{"formula": "amorphous HfO2 with 6.7 OH per nm²", "case": "Hf(NO3)4 adsorbed on a full inhibitor layer of aniline (bound by aniline + OH* → C6H6N* + H2O; 4.2 per nm²), less one molecule per cell,, 1.19 nm² cell", "xc": "rev-vdW-DF2//r2SCAN+rVV10", "remark": "not checked against measurements; one patch of a glass that a learned potential made", "adsorption energy of the intact molecule, negative when bound [eV]": -0.62}
{"formula": "clean W(110)", "case": "reaction Hf(OiPr)4 → Hf(OiPr)3* + OiPr* (Hf(OiPr)4 = tetraisopropoxohafnium) at a full inhibitor layer of butanethiol (bound by BuSH → C4H9S* + ½ H2; 6.1 per nm²), less one molecule per cell,, 10 Pa gas pressure, 1.48 nm² cell", "xc": "transition-state theory on r2SCAN+rVV10", "remark": "not checked against measurements; from a constrained structure, not a true saddle; the reference layer relaxed to a lower form; with estimated vibrations", "log10(A / s⁻¹) for the reaction from the adsorbed state at 250 °C": 10.3, "log10(k/s⁻¹) from the adsorbed state at 250 °C": -45.2}
{"formula": "bare TiN(100) slab", "case": "reaction [C6H6N]* + InMe3 → Me* + [C6H6N]InMe2 (InMe3 = trimethylindium) at a full inhibitor layer of aniline (bound by aniline → C6H6N* + ½ H2; 4.5 per nm²), 10 Pa gas pressure, 1.78 nm² cell", "xc": "transition-state theory on rev-vdW-DF2//r2SCAN+rVV10", "remark": "not checked against measurements; no saddle was found; the products lie above the transition state; with estimated vibrations", "log10 of the net rate per site in s⁻¹ at 150 °C, ignoring competing reactions": -16.1, "log10 of the net rate per site in s⁻¹ at 250 °C, ignoring competing reactions": -12.0, "log10 of the net rate per site in s⁻¹ at 350 °C, ignoring competing reactions": -9.3}
{"formula": "SiOCH, modeled as methylated amorphous SiO2 with 2.8 Si-CH3 and 1.4 OH per nm²", "case": "reaction [C2H3O2]* + Ru(acac)2(CO)2 → [C2H3O2]Ru(acac)2(CO)* + CO (Ru(acac)2(CO)2 = bis(acetylacetonato)dicarbonylruthenium) at a full inhibitor layer of acetic acid (bound by AcOH + OH* → C2H3O2* + H2O; 0.7 per nm²), 10 Pa gas pressure, 1.45 nm² cell", "xc": "transition-state theory on rev-vdW-DF2//r2SCAN+rVV10", "remark": "not checked against measurements; crowded by its periodic images; one patch of a glass that a learned potential made; the slab may have a lower form; with estimated vibrations", "log10(k/s⁻¹) from the adsorbed state at 250 °C": -16.2}
{"formula": "bare Ru(0001)", "case": "tris(acetylacetonato)iridium adsorbed on a full inhibitor layer of (dimethylamino)trimethylsilane (bound by SiMe3(NMe2) → SiC5H14N* + ½ H2; 1.9 per nm²), less one molecule per cell,, 1.57 nm² cell", "xc": "r2SCAN+rVV10", "remark": "not checked against measurements", "adsorption energy of the intact molecule, negative when bound [eV]": -1.45}
{"formula": "bare Cu(111)", "case": "reaction HfCl4 → HfCl3* + Cl* at a full inhibitor layer of isopropanol (bound by iPrOH → C3H7O* + ½ H2; 3.4 per nm²), less one molecule per cell,, 1.48 nm² cell, gas at 10 Pa", "xc": "transition-state theory on optB88-vdW//r2SCAN+rVV10", "remark": "not checked against measurements; a lower path may exist; with estimated vibrations", "Arrhenius activation energy of the reaction from the adsorbed state at 250 °C [eV]": 0.36, "log10(k/s⁻¹) from the adsorbed state at 250 °C": 9.6, "log10 of the reverse rate constant in s⁻¹ at 250 °C": 10.5, "log10(r_fwd / s⁻¹) per site at 250 °C, reverse reaction neglected": 3.8}
{"formula": "amorphous Al2O3 with 7.2 OH per nm²", "case": "reaction [C6H5O3P]H* + MoCl5 → [C6H5O3P]MoCl4* + HCl at a full inhibitor layer of phenylphosphonic acid (bound by PhPO3H2 + OH* → PC6H6O3* + H2O; 3.6 per nm²), less one molecule per cell,, 1.11 nm² cell, gas at 10 Pa", "xc": "transition-state theory on rev-vdW-DF2//r2SCAN+rVV10", "remark": "not checked against measurements; an unconfirmed saddle; one patch of a glass that a learned potential made; the reference layer relaxed to a lower form; the slab has a lower form; with estimated vibrations", "log10 of the net rate per site in s⁻¹ at 250 °C, ignoring competing reactions": -11.5, "log10 of the net rate per site in s⁻¹ at 400 °C, ignoring competing reactions": -9.5, "log10 of the net rate per site in s⁻¹ at 550 °C, ignoring competing reactions": -8.1}